Calculated properties

## borosilicate glass with four B to 15 Si (modelled as Si30B8O72), reaction Si-O + H2 → Si-H + H-O of one molecule with one Si-O bond, mean over 3 typical bonds
PBE0-D3(BJ) on r2SCAN+rVV10 geometries results
remark: barely checked against measurements; the glass is a bond-switching model; probably about 0.2 eV too low, to judge by coupled cluster on molecules
transition-state energy (relative to the free gas and the empty glass): 2.62 eV
activation barrier (from the molecule's lowest state beside the bond): 2.66 eV